[r2SCAN] monoclinic AuRhS2 (space group C2/c), evaluated at temperature T = 600 K: wavenumber below which modes carry 50% of the heat in a polycrystal with 100 nm grains = 108 cm^-1, wavenumber below which modes carry 90% of the heat in a polycrystal with 100 nm grains = 191 cm^-1
[r2SCAN] tetragonal AgHg2GaS4 (space group I-42m): pressure dependence ∂νi/∂P of the highest-frequency vibration = 8.3 cm-1/GPa, Grueneisen coefficient of the highest-lying vibrational mode = 1.56, lowest mode Grüneisen parameter γi, excluding modes below 50 cm-1 = 0.5, bulk modulus of elasticity = 63 GPa
[HSE06 + spin-orbit coupling] tetragonal ordered BeSe0.5S0.5 (space group I-42d), electron carriers: max. power factor/τ (T = 300 K) = 8.6 ×10¹⁰ W/(m K² s), max. power factor/τ (T = 600 K) = 24 ×10¹⁰ W/(m K² s), max. power factor/τ (T = 900 K) = 42 ×10¹⁰ W/(m K² s)
[r2SCAN] Ga4SnO8 (space group C2/m): phonon free energy at 50 K = 72 meV per atom, phonon free energy at 100 K = 71 meV per atom, phonon free energy at 200 K = 64 meV per atom, phonon free energy at 298 K = 49 meV per atom, phonon free energy at 600 K = -30 meV per atom, phonon free energy at 1000 K = -189 meV per atom